DFT results

* a shorted capacitor of wurtzite Al0.67Sc0.33N (0001) between Mo(110) electrodes, 8 cation planes thick, ordered alloy with zigzag chains of the rarer cation, bcc Mo strained to fit the film, abrupt single-domain model, with 1/3 N removed and 1/3 O added for each outermost cation at its top interface, polarized toward the top interface: PBEsol on r2SCAN+rVV10 geometries (remark: not checked against measurements; includes any change in the interface's reconstruction) energy change from the stoichiometric interface, relative to N2 and O2 at 0 K, uncorrected -2.95 eV per N replaced
* non-crystalline In-Ga oxide of metal composition In:Ga = 1:5, Ga atom (bonded to 4 O at 1.79 to 2.00 Å), pristine structure from quench run 4: r2SCAN meta-GGA (remark: such values missed their lab check; a learned potential made the glass) C_Q(⁷¹Ga) -26.7 MHz, quadrupole asymmetry parameter η 0.73
* hexagonal La2O3 [P-3m1], Y_La–Sr_La pair, charge 0, spin 1/2, about C1 symmetry, nucleus: Y with 6 O at 2.21 to 2.47 Å, part of the defect, 2.42 Å from the atom with the most spin: PBEsol on HSE06 geometries (remark: a lower, rearranged state exists) spin density integrated over the atom's Voronoi cell -0.010 electrons
* gas-phase dissociation VEt3(OH) → VEt2(OH) + C2H5: PBE0-D3(BJ)//ωB97X-D3(BJ) (remark: not checked against measurements) bond dissociation energy at 0 K 1.94 eV
* Al2SbAs [P-4m2], Ba on Al's site, an ordered alloy: HSE06 hybrid DFT nearest-neighbour Ba–Sb distance, charge state +1 3.13 Å, barium displacement from the lattice site in the +1 charge state 1.10 Å, nearest-neighbour Ba–As distance, charge state 0 3.01 Å, barium displacement from the lattice site in the 0 charge state 0.80 Å, nearest-neighbour Ba–As distance, charge state -1 3.01 Å, barium displacement from the lattice site in the -1 charge state 0.89 Å
* gaseous Pt(OH)(Me-amd), name: (N,N'-dimethylacetamidinato)(hydroxo)platinum: r2SCAN-D4//ωB97X-D3(BJ) (remark: not checked against measurements) ionisation energy (vertical) 7.39 eV, adiabatic ionisation potential (AIP) 7.09 eV, VEA 0.18 eV, adiabatic EA (anion rearranges during geometry optimization) 1.75 eV, vertical detachment energy of the rearranged anion 2.38 eV
* 4H-SiC [P63mc], Ga on Si's site next to interstitial O, in its lowest form at each charge: r2SCAN meta-GGA (remark: not checked against measurements) V_rel (q = 0) 14.5 Å^3, formation energy sensitivity to equibiaxial tensile strain in the (001) plane for the defect with charge 0, ∂E_form/∂ε -310 meV/%, lowest slope of formation energy vs. tensile strain among defect orientations, uniaxial stress along [100], charge 0 -150 meV/%, strain derivative of the defect formation energy for uniaxial stress along [100] (tensile strain positive), charge state 0, maximum over defect orientations -73 meV/%
* amorphous Ga-Zn oxide (Ga:Zn = 2:1), O atom (of a hydroxyl; neighbours Ga at 1.84 Å (which has 4 O), Zn at 1.89 Å (4 O); H at 0.987 Å; 0.99 Å from the defect) at interstitial H (charge +1; as a hydroxyl; nearest metals Zn at 2.4 Å, Ga at 2.5 Å, Ga at 2.8 Å, Ga at 2.8 Å and Ga at 2.9 Å): r2SCAN with a full core hole (remark: such values missed their lab check; a learned potential made the glass; includes a lasting rearrangement of the glass) shift in the O K-edge absorption threshold with respect to the same atom without the defect 1.61 eV, O K-edge XAS centroid shift vs. the same atom in the defect-free structure 1.10 eV
* a free-standing (110) film of 9 cation layers cut from rock salt (Fm-3m) GaN, bare: HSE06 on r2SCAN+rVV10 geometries (remark: not checked against measurements) ΔE of the parent bulk phase versus wurtzite (P63mc) 967.8 meV per cation
* HfO2 [Pca21], V_O–Al_Hf pair, charge 0, spin 1/2, on the O site with 4 Hf at a mean 2.18 Å, about C1 symmetry, nucleus: Hf with 7 O at 2.06 to 2.25 Å, 3.75 Å from the atom with the most spin: HSE06 hybrid DFT (remark: hardly checked against measurements for such a metal; the electron may be partly the host's own; the orbital term is left out, and may be large; the isotropic part lacks core polarization) ¹⁷⁷Hf Fermi contact hyperfine interaction 14.4 MHz, ¹⁷⁷Hf dipolar HFC A_dip (A∥ = A_iso + 2A_dip) 0.57 MHz
* the reaction Pt(CH3)2(CO)2* → Pt(CH3)(CO)2* + CH3* on Pt(111): rev-vdW-DF2 (remark: this method missed its lab check) activation energy (Ea) relative to the adsorbed reactant state 0.73 eV, apparent activation energy relative to the gas-phase reactant -2.01 eV
* zinc-blende SiGe [F-43m], Ga on Si's site next to a vacancy of Si, an ordered alloy, charge 0, spin 1/2, about C1 symmetry, nucleus: Ge with 3 Si at 2.42 to 2.51 Å, 3.71 Å from the atom with the most spin: PBEsol on HSE06 geometries (remark: rough, as it's sensitive to the k-mesh; the isotropic part lacks core polarization) a_iso(⁷³Ge) -22.3 MHz, ⁷³Ge dipolar hyperfine constant T (A∥ = a_iso + 2T) -1.52 MHz